| formula | symmetry | case | method | remark | result | experiment |
|---|---|---|---|---|---|---|
| TaHf2ScC4 | P2/m | - | PET-OMAD-S (machine-learned potential) | - | shear modulus (VRH average) 168.7 GPa; Hill-averaged Young's modulus 408.2 GPa; ν_VRH 0.210; polycrystalline longitudinal sound velocity 6.437 km s⁻¹; polycrystalline shear wave velocity 3.901 km s⁻¹; Debye temperature from elastic constants 563.6 K | - |
| Cu2CaAsSb | P3m1 | - | DFT-PBEsol | - | near-Fermi-level density of states (DOS, window half-width ≈ 0.2 eV) 0.436 states/eV per atom | - |
| FeTe | I4/m | - | DFT-PBEsol | - | near-Fermi-level density of states (DOS, window half-width ≈ 0.2 eV) 1.174 states/eV per atom; spin polarisation in the vicinity of the Fermi level -54.98 %; largest single-site spin moment (m_max) 1.794 μB | FeTe (P4/nmm): ordered moment 2.3 μB (for Fe, approximate) |
| KCrTeO6 | P312 | at 5 GPa | hybrid DFT (HSE06) | - | hole eff. mass (directional harmonic avg.) 2.021 m0; largest single-site spin moment (m_max) 1.164 μB | - |
| LiO2I | C2/c | - | AM05 | doubtful: the gap is so narrow that the bands may be inverted | hole eff. mass (directional harmonic avg.) 0.572 m0 | - |
| CoCu2I4 | Fmm2 | +1.5% biaxial strain in the (001) plane | hybrid DFT (HSE06) | - | calculated E_g 2.40 eV | - |
| Pb7SSe4Te2 | R-3m | -0.8% uniaxial strain along [11-20] | DFT (r2SCAN) | - | electron band mass 0.15 m0 | - |
| Cs2SnBrCl3I2 | Amm2 | - | EV93 | - | calculated E_g 1.56 eV | - |
| Lu2GeSe | R-3m | - | r²SCAN-L | - | formation energy per atom -1.40 eV atom⁻¹ | - |
| Al2Cd2SiGeO8F2 | C2 | -2.4% uniaxial strain along [010], other dimensions held | DSH | - | calculated lowest direct bandgap 6.464 eV | - |
| Al3In3Se2Te4 | Cm | +1% biaxial strain in the (001) plane | r²SCAN+D3(BJ) | - | ΔE vs. the undeformed cell 0.977 meV atom⁻¹; mean in-plane stress (negative in compression) 0.498 GPa | - |
| fcc Ar | Fm-3m | - | r²SCAN+D4 | - | electron band mass 0.57 m0 | electron mass 0.5 m_e (solid, from Wannier series of Xe impurity, impurity exciton spectra) |